a mean-field microkinetic model on r²SCAN+rVV10//rev-vdW-DF2 (worse than guessing on published processes) gives thermal ALD of rhodium on Rh(211) with [RhCl(PF3)2]2 as the precursor and SiH4 as the co-reactant (doses: 10 Pa for 2 s then 100 Pa for 10 s, with 5 s purges) (remark: this model missed its lab check; every site acts as a step edge in the model; some by-products' volatility is assumed; saturation is unsure, as dense layers rebuild the surface; the slab's lower magnetic state isn't used; unlimited, CVD-like growth from an endless supply of gas, with solid Rh2P favoured) a net Rh growth per cycle at 400 °C of 66 atoms/nm².